Crystal & Space group & System & Functional & Remark & Result \\
\hline
GaPtBa$_2$ & R3m & - & DFT-PBEsol & - & E$_f$ -0.64 eV/atom \\
tau-MnAl & P4/mmm & Ga substituting for Al, 1 in 16 & DFT-PBEsol & - & density of states within about 0.4 eV of the Fermi energy 0.587 states/eV per atom; spin polarisation near the Fermi level -40.69 %; net μ$_{spin}$ per cell 35.95 μB; largest local magnetic moment (spin contribution) 2.302 μB \\
Al$_5$Ni$_2$Co$_2$Rh & P4/mmm & (101) surface, 5.6 Å film & DFT (r2SCAN) & doubtful & work function φ 4.07 eV \\
Zn$_2$La$_{13}$ & P$\bar{1}$ & cadmium replacing zinc, 1 in 4 & DFT-PBEsol & - & density of states within about 0.4 eV of the Fermi energy 1.374 states/eV per atom \\